First-principles data

crystal  space group  case  functional  remark  result
Ag3GeS4  Pmn2_1, No. 31  -  GAM  -  density of states within about 0.4 eV of the Fermi level 0.652 states/eV per atom
monoclinic Lu2O3  C2/m  P substituting for O (site 2 of 5), 1 in 18  PBEsol+D3  -  net spin moment of the cell 1 μB; largest spin moment on one atom 0.429 μB
AlInLa  P-6m2, No. 187  neutral Al-on-In antisite defect, periodic cell with 36 atoms  GGA-PBEsol  doubtful: the cell's symmetry or starting geometry may have kept it from a lower structure  mean outward shift of the defect site's first shell of neighbours -0.063 Å; largest shift of a host atom 0.077 Å
MnSc6As2  -  film, in (10-10) orientation,, approximately 12 Å thick, indexed in the unit cell of the ordered structure  r²SCAN  -  density of states within about 0.2 eV of the Fermi level 0.781 states/eV per atom
InLa8Mg2  C2/m, No. 12  (001)-oriented surface, 15.2 Å thick film  HSE  -  density of states within about 0.2 eV of the Fermi level 0.906 states/eV per atom
V5Cr3  P4/mmm  (110) surface, 6.1 Å film  r²SCAN  -  mean distance to the nearest neighbour 2.442 Å; distance between the film's outermost nuclei 4.065 Å; shortest distance between two atoms 2.434 Å
double perovskite CaBa2TeO6  -  (110)-oriented surface, 11.8 Å thick film  HSE  -  ionization potential 6.30 eV
GeS2  P42/nmc  Se substituting for Ge, 1 in 8  vdW-DF-cx  -  substitution energy 2.31 eV